At the HSE06 ΔSCF on r2SCAN+rVV10 geometries level, a Cl atom (in CH3AlCl; bonded to Al, and to Hf of the surface; accepting an H bond from O) of the adsorbed product of the step O-H* + AlMe2Cl → O-AlMeCl* + CH4 on hydroxylated m-HfO$_{2}$(001) slab with 7.6 bridge-bonded OH per nm² of surface (coverage 0.95 per nm²) (remark: its lab check passed, but had no case like this; the product may have lower forms) shows a Cl 2p3/2 BE (vs. E$_{vac}$ of the adsorbate-free surface, one-point calibration to experiment) of 203.63 eV.
According to RPBE ΔSCF on r2SCAN+rVV10 geometries, a Cl atom (bonded to C, and to Cu of the surface) of intact adsorbed CH3Cl on Cu(111) (clean surface) (coverage 1.14 per nm²) has a Cl 2p3/2 binding energy (referenced to the Fermi level, calibrated to one measured line) of 200.12 eV.
At the HSE06 ΔSCF on r2SCAN+rVV10 geometries level, a Cl atom (in ClF2; bonded to 2 F, and to O of the surface) of reacted ClF3 (split into ClF2 (on O) and F (on Ti)) on bare anatase TiO2(101) (coverage 0.86 per nm²) (remark: its lab check passed, but had no case like this; other products may be lower; less sure, as electrons probably drifted into a level that the hole pulls down) shows a Cl 2p3/2 BE (vs. E$_{vac}$ of the adsorbate-free surface, one-point calibration to experiment) of 210.21 eV.
According to HSE06 ΔSCF on r2SCAN+rVV10 geometries, a Cl atom (in Cl2MoO2; bonded to Mo; one of 2 alike) of reacted MoO2Cl2 (split into Cl2MoO (on O) and O (on Si)) on silicon (111) surface with one OH bonded to every outermost atom (coverage 0.87 per nm²) (remark: its lab check passed, but had no case like this; an idealized termination; other products may be lower) has a Cl 2p3/2 BE (vs. E$_{vac}$ of the adsorbate-free surface, one-point calibration to experiment) of 202.13 eV.